Formula; Symmetry; Case; Method; Remark; Result
FeSi-type AlPt; -; Ga-for-Pt substitution, 1 out of 16; HSE06; -; near-Fermi-level density of states (DOS, window half-width ≈ 0.4 eV) 0.157 states/eV per atom
tetragonal Ru2LaSiAs; I4mm, tetragonal; (100) slab, film 10.5 angstroms in thickness; r²SCAN+SOC; -; E_vac − EF 4.04 eV
monoclinic TbHO2; -; -; GAM; doubtful: the gap is so narrow that the bands may be crossed or inverted; theoretical electronic band gap 0.05 eV
monoclinic AuNaSe2; P2_1/c, monoclinic; (010) slab, film 12.5 angstroms in thickness; r2SCAN; -; "mean nearest-neighbour distance 2.578 Å; distance between the top and bottom atomic planes of the slab 11.18 Å; shortest interatomic contact 2.360 Å"
rhombohedral WZn2MgO6; R3, rhombohedral; neutral O vacancy (4-fold site), calculated in a cell of 40 atoms; PBEsol; -; "theoretical widest gap in the density of states around EF 1.254 eV; theoretical HOMO-LUMO gap 1.254 eV"
orthorhombic HgCd2Te3; Pmn2_1, orthorhombic; -; r2SCAN; -; atomic volume 35.3 Å³/atom
tetragonal Pt8Fe; I4/mmm, tetragonal; -; r2SCAN; -; atomic volume 15.0 Å³/atom
hP12-tungsten diboride; P6_3/mmc, hexagonal; Ni-for-W substitution, 1 out of 16; r2SCAN; -; near-Fermi-level density of states (DOS, window half-width ≈ 0.4 eV) 0.255 states/eV per atom
tetragonal mercury sulfide (HgS); P4_2/mnm, tetragonal; (001) slab, film 12.5 angstroms in thickness; r2SCAN; -; "mean nearest-neighbour distance 2.447 Å; distance between the top and bottom atomic planes of the slab 10.94 Å; shortest interatomic contact 2.405 Å"
Ba3MgZn5Sb6; P31m; -; PET-OMat-S (machine-learned potential); -; formation energy per atom -0.53 eV atom⁻¹
MgHg4SeTe4; Imm2; (100) surface, 9.1 Å film; PBEsol; -; E_vac − E_VBM 5.02 eV
monoclinic TaHf2TiSe8; P2/m, monoclinic; vanadium-for-Hf substitution (site 1 of 2), 1 out of 4; r²SCAN+D3(BJ); -; energy of substitution 2.19 eV
CoAuCuSn3; P-3m1; Pd substituting for Cu, 1 in 6; HSE06; -; near-Fermi-level density of states (DOS, window half-width ≈ 0.4 eV) 0.375 states/eV per atom
tetragonal Ir5Ge7; I4mm, tetragonal; neutral antisite Ge on the Ir sublattice (10-fold site), calculated in a cell of 36 atoms; HSE06; -; near-Fermi-level density of states (DOS, window half-width ≈ 0.4 eV) 0.147 states/eV per atom
monoclinic Mo2WSSe5; Cm, monoclinic; 2D sheet, 1 ML; HSE06+D3; -; "mean nearest-neighbour distance 2.469 Å; vertical distance between the top and bottom atoms 3.378 Å; a 3.245 Å; cell length b 16.86 Å"
Ta2NbMo8; C2/m; -; PET-OMat-S (machine-learned potential); -; atomic volume 16.4 Å³/atom